bcc Mo(110) / FeB-type TiSi(010) junction, written bottom/top, 14:3 surface unit cells matched, mismatch strain up to 1.6%, each crystal twisted by 1° from the previous one (close-packed rows) / r²SCAN (remark: this method missed its lab check; an idealized interface; it has moments that may be an artifact; a lower structure may exist) / work of adhesion between lower molybdenum and upper TiSi 3.73 J m-2
an extra O atom in amorphous WN, in one cell, at the highest saddle of the easiest endless path, with nearby atoms W 2.02, W 2.10, W 2.16, W 2.28 Å away, without zero-point energy / r²SCAN (remark: not checked against measurements; one hop may have a higher saddle; an unconverged hop may be higher; for H in metallic glasses such barriers are mostly above the measured ones; a learned potential made the glass) / overall activation barrier per atom for permeation from triplet O2 in the gas phase -0.03 eV / energy barrier to diffusion E_diff 2.31 eV
C substituting for one Si atom at a depth of 3.3 Å in Ni/Si-terminated NiSi(010), indices refer to a cell with b < a < c / BEEF-vdW on rescaled rev-vdW-DF2 geometries (remark: the same calculation in rev-vdW-DF2 missed its lab check on pure metals) / reaction energy for C substitution on the Si site, consuming CH4(g) and producing 2 H2(g) and Si(s) 4.28 eV / seg. energy (ref. like site at depth 5.0 Å, negative favors this site) 0.02 eV
asymmetric Σ17 GB (1 -5 5)∥(-7 -1 1) in bcc Mo, θ = 61.9°, with O on an interstitial site, ML-potential energy ranking 2 of 60 (1 = lowest energy), solute loading 0.71 atoms per nm² / r²SCAN / minimum O-Mo distance 2.08 Å / Q_Bader of solute O -1.27 e / Voronoi polyhedron volume of the O impurity 11.6 Å3
adsorbate-free Ta(110) surface, ordered monolayer of the thiol C4H10S (R-SH → RS* + ½ H2, R = butyl) / optB88-vdW on rev-vdW-DF2 geometries (remark: this kind of calculation missed its lab check) / surface density that minimises the energy per adsorbed molecule (3.72, 4.35 and 5.21 compared) 3.72 molecules/nm²
C40 NbSi2 (P6422) / rev-vdW-DF2 in VASP / ΔEf -0.54 eV per atom [experimental value: formation enthalpy -138.1 kJ/mol (hexagonal, 298 K)]
benzaldehyde adsorbed on Si(100)-(2×1), with one Cl on each dimer atom, non-dissociative adsorption, θ = 0.85 nm⁻² / r2SCAN+rVV10 (remark: at best metastable, as a reacted form is lower in r2SCAN+rVV10) / minimum non-bonding separation of adsorbate O from surface Cl 3.21 Å
amorphous InGaZnO4, Ga atom (bonded to 4 O; 3.37 Å from the defect) at an O vacancy holding one H (charge +1; as H on metal; the missing O was bonded to 1 In, 2 Ga and 1 Zn; nearest metals Zn at 2.0 Å, Ga at 2.2 Å, In at 2.3 Å, Zn at 3.3 Å and Ga at 3.4 Å) / r²SCAN (remark: such values missed their lab check; a learned potential made the glass; includes a lasting rearrangement of the glass) / C_Q(⁷¹Ga) 21.9 MHz / EFG asymmetry parameter η 0.27
unpassivated, adsorbate-free Si(001) surface, 2×1, reaction PH3(g) → PH2* + H* (dissociative adsorption) at neighbouring atoms of two dimers in one row (bare Ge and bare Ge), 2.36 nm² simulation cell / RPBE//r2SCAN+rVV10 (remark: r2SCAN+rVV10 missed its lab check on barriers; a higher saddle may lie on the way; the adsorbed state is at another site; the path was followed in a higher electronic state) / activation energy from the adsorbed state 1.11 eV
Ru(0001) (clean surface), reaction [C11H19O2]* + Ru(EtCp)2 → EtCp* + [C11H19O2]Ru(EtCp)* (Ru(EtCp)2 = bis(ethylcyclopentadienyl)ruthenium) at a full inhibitor layer of 2,2,6,6-tetramethyl-3,5-heptanedione (enol) (bound by Hthd → C11H19O2* + ½ H2; 1.9 per nm²), cell footprint 1.57 nm², gas pressure set to 10 Pa / transition-state theory on rev-vdW-DF2//r2SCAN+rVV10 (remark: not checked against measurements; from a constrained structure, not a true saddle; the final products' energy is unknown; with estimated vibrations) / log10 of the site-normalized net reaction rate in s⁻¹ at 150 °C, with competing channels neglected -71.7 / log10 of the site-normalized net reaction rate in s⁻¹ at 250 °C, with competing channels neglected -58.3 / log10 of the site-normalized net reaction rate in s⁻¹ at 350 °C, with competing channels neglected -49.1
non-crystalline In-Ga oxide of metal composition In:Ga = 3:1, Ga atom (neighbours O at 1.80, 1.86 and 1.87 Å; H at 1.62 Å; nearest metal In at 3.01 Å; 1.62 Å from the defect) at an O vacancy holding one H (charge +1; as H on metal; the missing O was bonded to 1 In and 2 Ga; nearest metals Ga at 1.7 Å, In at 2.2 Å, Ga at 2.4 Å, Ga at 2.7 Å and Ga at 3.5 Å) / HSE06 on r2SCAN geometries (remark: such values missed their lab check; a learned potential made the glass; the sign means little, as η is near 1) / C_Q(⁷¹Ga) 14.9 MHz / EFG asymmetry parameter η 0.92
tricarbonyl(2,3-dimethylbutadiene)ruthenium adsorbed on amorphous HfO2 with 6.7 OH per nm², non-dissociative adsorption, θ = 0.84 nm⁻² / r2SCAN+rVV10 (remark: one small patch, and a learned potential made the glass) / shortest O-H···O hydrogen bond length, from surface H to acceptor O 2.00 Å / largest change in Ru-C bond length on adsorption -0.014 Å
non-crystalline In-Ga oxide of metal composition In:Ga = 1:1, O atom (neighbours Ga at 1.84 Å (which has 4 O), Ga at 1.92 Å (4 O), In at 2.09 Å (5 O); 2.4 Å from the defect) at an O vacancy (charge +2; the missing O was bonded to 2 In and 1 Ga; nearest metals In at 2.2 Å, In at 2.2 Å, Ga at 2.3 Å, Ga at 3.5 Å and Ga at 3.5 Å), 1 eV smearing, energy calibration from the experimental ZnO peak position / LAK with a full core hole on r2SCAN geometries (remark: not checked against measurements; a learned potential made the glass) / oxygen K-edge photoabsorption cross section at peak 1 of 3 1.00 Mb / oxygen K-edge photoabsorption cross section at peak 2 of 3 0.85 Mb / σ_peak (O K-edge XAS, peak 3 of 3) 0.72 Mb
amorphous indium gallium zinc oxide with an atomic ratio of In:Ga:Zn = 3:1:1, O atom (bonded to 3 In; 2.62 Å from the defect) at interstitial H (charge -1; as H on metal; nearest metals In at 1.7 Å, In at 2.1 Å, In at 3.1 Å, In at 3.5 Å and Ga at 4.0 Å) / r²SCAN (remark: such values missed their lab check; a learned potential made the glass; usually not the lowest form at this charge; includes a lasting rearrangement of the glass) / ¹⁷O quadrupole coupling C_Q (eQV_zz/h) 5.80 MHz / EFG asymmetry parameter η 0.11
an adatom of Al on free-standing monolayer InSe / HSE (remark: depends on the cell's size; the same atoms are lower as another defect; not checked against measurements) / binding energy of the free neutral atom to the sheet (positive if bound) 1.16 eV
Cu(111) + 13.7 Cl/nm² (adsorbed on the bare surface), removal of one surface atom as Cu(g), in-plane supercell area: 0.66 nm2 / RPBE//r2SCAN+rVV10 (remark: not checked against measurements; a rebuilt layer, which a real surface needn't reach; an upper bound) / minimum removal energy over the sites sampled, any ligands coming from the surface 4.11 eV
adsorbate-free W(110) surface, ordered monolayer of the alcohol C18H38O (R-OH → RO* + ½ H2, R = octadecyl), 1-molecule cell, 4.72 molecules/nm² / optB88-vdW on rev-vdW-DF2 geometries (remark: not checked against measurements; noisy by about 0.05 eV) / φ (uncoated substrate) 5.07 eV
the reaction CH3CH(CH2)NC(CH3)O* → CH3CH(CH)NC(CH3)O* + H* on Co(0001) / rev-vdW-DF2 / C-H bond length in the transition state (breaking bond) 1.62 Å / abs(ν_imag) at the TS, rigid slab 865 cm⁻¹ / transition-state net Bader charge of the adsorbate -0.96 e / ZPE correction to the forward barrier -0.13 eV
amorphous Al2O3 with 7.2 OH per nm², reaction MoCl5 → MoCl4* + Cl* at a full inhibitor layer of butylsilane (bound by SiH3(nBu) + H* → SiC4H11* + H2; 2.7 per nm²), 1.11 nm² cell / optB88-vdW//r2SCAN+rVV10 (remark: not checked against measurements; one patch of a glass that a learned potential made; the slab has a lower form) / ΔE_rxn (separated reactants → adsorbed products) -0.80 eV
monoclinic (P21/c) HfO2 with Se on 6.25% of the anion sites, Hf32O60Se4 supercell, zero stress / GGA-PBEsol (remark: not checked against measurements) / smallest pseudocubic lattice constant 5.229 Å / intermediate pseudocubic lattice parameter 5.246 Å / longest pseudocubic axis 5.287 Å
amorphous MoO3 with 4.1 OH per nm² (a model of molybdenum's native oxide), reaction O-H* + Ru(tmm)(CO)3 → O-Ru(CO)3(tmm·H)* (Ru(tmm)(CO)3 = tricarbonyl(trimethylenemethane)ruthenium), 1.46 nm² cell, gas at 10 Pa / transition-state theory on HSE06-D3(BJ)//r2SCAN+rVV10 (remark: r2SCAN+rVV10 missed its lab check on sticking probabilities; one patch of a glass that a learned potential made) / activation energy for reaction out of the adsorbed state from the Arrhenius equation at 250 °C 0.61 eV / log10 k_fwd (k_fwd in s⁻¹, adsorbed reactant) at 250 °C 7.0 / log10 of the backward rate constant (s⁻¹) at 250 °C 0.9 / log10 of the gross forward rate per site in s⁻¹ at 250 °C, not corrected for the reverse reaction -0.2
atomic phosphorus overlayer on the molybdenum/nitrogen-terminated (001) facet of beta-phase Mo2N, periodic surface cell of 1.08 square nanometres / optB88-vdW//rev-vdW-DF2 (remark: not checked against measurements) / average formation energy per adsorbate with respect to PH3 and H2 gases, 18.5 adsorbates/nm² -0.58 eV
CH3C(N)NCH(CH)CH2 on Al/Co-terminated CoAl(110) / RPBE//rev-vdW-DF2 (remark: the same calculation in rev-vdW-DF2 missed its lab check) / formation energy referenced to gas-phase CH4, NH3 and H2 7.55 eV
Si–O bond-breaking reaction of the SiO2 model cluster SiF3-OSiH3 with HO2⁻ (O–O bond retained) in water, 3 extra explicit H2O, [etchant] = 1 M, associative pathway / ωB97M-V/SMD//B3LYP-D4 (remark: this method missed its lab check) / electronic energy of the fourth transition state relative to the separated reactants (3 H transfers) -83.7 kJ/mol / ΔE(INT4, adduct) vs. separated reactants -102.6 kJ mol⁻¹ / ΔE_elec of TS5 (Si-O bond rupture) relative to infinitely separated reactants -96.3 kJ mol⁻¹ / ΔE_elec of the product complex vs. separated reactants -117.2 kJ mol⁻¹